Computed values

r2SCAN gives a neutral Y-on-Mg antisite in Mg2YPd4Zn (R-3m) (32-atom cell) an average nearest-neighbor outward relaxation at the defect site of 0.086 Å and a maximum host-atom displacement Δr_max of 0.451 Å.

r2SCAN gives the neutral point defect Re_{Al} (site 5 of 6) in Al₁₁Re₄ (P1̄, #2) (30-atom cell) an average nearest-neighbor outward relaxation at the defect site of -0.013 Å and a maximum host-atom displacement Δr_max of 0.132 Å.

r2SCAN gives a neutral Rh vacancy (next to 6 Mo and 6 Rh) in MoRh2 (Cmcm) (36-atom cell) an average nearest-neighbor outward relaxation at the defect site of -0.031 Å and a maximum host-atom displacement Δr_max of 0.113 Å.

r2SCAN predicts that a neutral Sn-on-Rh antisite (10-fold site) in HfRhSn (P-62c) (36-atom cell) has an average nearest-neighbor outward relaxation at the defect site of 0.115 Å and a maximum host-atom displacement Δr_max of 0.243 Å.

r2SCAN+D3(BJ) predicts that the neutral point defect Br_{Cl} in BrCl (Cmcm, #63) (32-atom cell) has an average nearest-neighbor outward relaxation at the defect site of 0.032 Å and a maximum host-atom displacement Δr_max of 0.088 Å.

r2SCAN predicts that the neutral point defect V_{O} (site 1 of 4) in MgO₈Si₂Zn₃ (C2, #5) (28-atom cell) (remark: doubtful: the result may have an error that comes from the set-up or the analysis) has an average nearest-neighbor outward relaxation at the defect site of -0.152 Å.

r2SCAN gives the neutral point defect V_{W} (next to 4 Mo, 4 Ni and 4 W) in Mo₃Ni₂W₃ (P4mm, #99) (32-atom cell) an average nearest-neighbor outward relaxation at the defect site of -0.045 Å and a maximum host-atom displacement Δr_max of 0.086 Å.

PBEsol predicts that the neutral point defect Nb_{Mn} (next to 3 Co, 3 Mn and 6 Nb) in AlCo₃Mn₅Nb₃ (P3m1, #156) (36-atom cell) has an average nearest-neighbor outward relaxation at the defect site of 0.070 Å and a maximum host-atom displacement Δr_max of 0.106 Å.

r2SCAN predicts that a neutral Au-on-In antisite in CrAu6In (P4/mmm) (32-atom cell) (remark: not the ground state) has an average nearest-neighbor outward relaxation at the defect site of -0.010 Å and a maximum host-atom displacement Δr_max of 0.013 Å.

r2SCAN gives a neutral Zr vacancy in Zr2Nb2Pd (I4/mmm) (25-atom cell) an average nearest-neighbor outward relaxation at the defect site of 0.013 Å and a maximum host-atom displacement Δr_max of 0.164 Å.

PBEsol predicts that a neutral Sb-on-In antisite (next to 3 As, 2 In and 1 Sb) in In3AsSb2 (P1) (36-atom cell) has an average nearest-neighbor outward relaxation at the defect site of 0.011 Å and a maximum host-atom displacement Δr_max of 0.158 Å.

r2SCAN predicts that the neutral point defect V_{Ca} in CaHfP₄Y₂ (P2/m, #10) (32-atom cell) has an average nearest-neighbor outward relaxation at the defect site of -0.033 Å and a maximum host-atom displacement Δr_max of 0.068 Å.

r2SCAN predicts that the neutral point defect V_{Ni} (next to 8 Ni and 4 Zn) in Ni₆RuZn (P4/mmm, #123) (32-atom cell) has an average nearest-neighbor outward relaxation at the defect site of -0.014 Å and a maximum host-atom displacement Δr_max of 0.066 Å.

r2SCAN predicts that the neutral point defect La_{Pd} (site 3 of 4) in Hf₂LaPd₉ (P4/mmm, #123) (24-atom cell) has an average nearest-neighbor outward relaxation at the defect site of 0.085 Å and a maximum host-atom displacement Δr_max of 0.151 Å.

r2SCAN gives the neutral point defect V_{Ru} (site 3 of 4) in Al₆IrNiRu₄ (P4mm, #99) (48-atom cell) an average nearest-neighbor outward relaxation at the defect site of -0.016 Å and a maximum host-atom displacement Δr_max of 0.030 Å.

r2SCAN gives the neutral point defect V_{Ba} in As₂BaCuMg (I4̄m2, #119) (25-atom cell) an average nearest-neighbor outward relaxation at the defect site of 0.000 Å and a maximum host-atom displacement Δr_max of 0.147 Å.

r2SCAN predicts that the neutral point defect V_{Bi} in BiCa₅Si₂ (Fmmm, #69) (32-atom cell) has an average nearest-neighbor outward relaxation at the defect site of 0.006 Å and a maximum host-atom displacement Δr_max of 0.148 Å.

r2SCAN predicts that the neutral point defect Ta_{Al} in Al₂TaZn (P4/mmm, #123) (32-atom cell) has an average nearest-neighbor outward relaxation at the defect site of 0.005 Å and a maximum host-atom displacement Δr_max of 0.060 Å.

r2SCAN gives the neutral point defect V_{Zr} (8-fold site) in Bi₃In₃Zr₁₀ (P6̄2m, #189) (32-atom cell) an average nearest-neighbor outward relaxation at the defect site of -0.087 Å and a maximum host-atom displacement Δr_max of 0.132 Å.

r2SCAN predicts that the neutral point defect Si_{Mg} in MgNiSi (P4/nmm, #129) (48-atom cell) has an average nearest-neighbor outward relaxation at the defect site of -0.084 Å and a maximum host-atom displacement Δr_max of 0.256 Å.

r2SCAN predicts that a neutral Sc vacancy (site 2 of 3) in Sc5SbBi4 (Immm) (30-atom cell) has an average nearest-neighbor outward relaxation at the defect site of -0.061 Å and a maximum host-atom displacement Δr_max of 0.067 Å.

HSE06 predicts that the neutral point defect V_{O} (next to 2 Ga and 1 Ta) in GaO₄Ta (I4₁md, #109) (48-atom cell) has an average nearest-neighbor outward relaxation at the defect site of -0.170 Å and a maximum host-atom displacement Δr_max of 0.786 Å.

r2SCAN+rVV10 predicts that the neutral point defect S_{Pt} (next to 5 Se and 1 Te) in Pt₄SSe₄Te₃ (Cm, #8) (24-atom cell) has an average nearest-neighbor outward relaxation at the defect site of 0.116 Å and a maximum host-atom displacement Δr_max of 0.133 Å.

r2SCAN gives the neutral point defect V_{Sn} (next to 12 Ag) in Ag₁₁CuSbSn₃ (Pmm2, #25) (32-atom cell) an average nearest-neighbor outward relaxation at the defect site of -0.058 Å and a maximum host-atom displacement Δr_max of 0.104 Å.